Simulation summary

Compound & System & Theory & Remark & Initial-state O 1s core-level binding energy shift relative to the O average in the defect-free film [eV] & Defect-induced initial-state shift in the O 1s binding energy of the same atom [eV] \\
\hline
a-InGaZnO$_{4}$ model prepared by cooling at 3 K/ps & O atom (bonded to 2 In, 1 Ga and 1 Zn; 3.42 Å from the defect) at an O vacancy (charge 0; the missing O was bonded to 1 Ga and 2 Zn; nearest metals Ga at 1.4 Å, Zn at 1.8 Å, Zn at 1.9 Å, Ga at 2.9 Å and Ga at 3.0 Å) & r2SCAN & not checked against measurements; a learned potential made the glass; with the core hole its sign may differ & 0.55 & 0.08 \\